* diindium triselenide (R-3c, No. 167): r2SCAN+rVV10 B/G 3.47, longitudinal sound velocity 3.97 km s⁻¹, transverse acoustic velocity 1.81 km s⁻¹, mean sound velocity v_m 2.04 km s⁻¹, θ_D 206 K, lower limit of lattice thermal conductivity 0.49 W/m-K